Computed values

| Compound | Symmetry | Theory | Result |
|---|---|---|---|
| monoclinic Ga2Cu2S3Se | C2 | PET-OMat-S (machine-learned potential) | shear modulus (Hill average) 33.49 GPa; Young's modulus (Hill average) 86.78 GPa |
| zinc-blende aluminium phosphide | - | PBE | shear modulus (Hill average) 47.17 GPa; Young's modulus (Hill average) 118.9 GPa; elastic constant C11 125.8 GPa; elastic constant C12 61.34 GPa; elastic constant C44 60.88 GPa; Poisson's ratio (Hill average) 0.261 |